First-principles data

With PET-MAD, we obtain for the (10-10) surface of C14 MgCo2 (space group P63/mmc) a MLIP molecular adsorption energy of N$_2$ (MLIP-relaxed structures) of -1.30 eV. Calculations on the (100) surface of CeRh3B (space group Pm-3m) with PET-MAD yield a MLIP molecular adsorption energy of N$_2$ (MLIP-relaxed structures) of -1.03 eV. With PET-MAD, we obtain for the (201) surface of La6Nd4Ir23 (space group C2/m) a MLIP molecular adsorption energy of N$_2$ (MLIP-relaxed structures) of -1.17 eV.